Calculations on an O atom (bonded to 1 In, 1 Ga and 2 Zn at 1.84 to 2.33 Å) in InGaZnO<sub>4</sub> with an amorphous structure (defect-free, melt-quenched sample 2) with r2SCAN (remark: such values missed their lab check; a learned potential made the glass) yield a quadrupole coupling C_Q of ¹⁷O of -2.81 MHz and a field-gradient asymmetry η of 0.83.
With rev-vdW-DF2//r2SCAN+rVV10, we obtain for the reaction [CHO2]* + Mo(CO)6 → [CHO2]Mo(CO)5* + CO at a full inhibitor layer of HCOOH (bound by HCOOH + OH* → CHO2* + H2O; 4.1 per nm²) on amorphous SiO2 with 4.1 OH per nm² (1.45 nm² cell) (remark: not checked against measurements; one patch of a glass that a learned potential made; the slab has a lower form) a reaction energy (from the separated reactants to the adsorbed products) of 0.45 eV and a reaction energy (from the separated reactants to the separated products) of 0.62 eV.